Calculated properties

crystal  symmetry  case  functional  remark  hole effective mass (harmonic mean over directions) [m0]
MgHgCd₂Se₄  P222₁  2/2 SL  BLYP  -  0.190
K2Na2PoTe  P4mm  1 + 1 superlattice  r²SCAN-L  doubtful  0.723